Calculated properties

Mg2InAl3Te4Se4 (No. 3) by derived from HSE06, and from the study of doping limits (r2SCAN+rVV10, against HSE06's band edges) -> width of the Fermi-level window between the doping limits 0.83 eV
CaSnTe2 (No. 164), (0001) facet by r2SCAN+rVV10 -> surface energy σ 0.40 J/m²
Hf6TlB8Bi3 (No. 187) by r2SCAN+rVV10 -> theoretical E_g 0.00 eV
Ca4Ir3 (No. 220) by r²SCAN -> crystal density 7.69 g/cm3, formation energy with respect to competing phases 448 meV atom⁻¹, atomisation energy per atom 4.22 eV/atom, density of states at the Fermi level 1.11 per eV per atom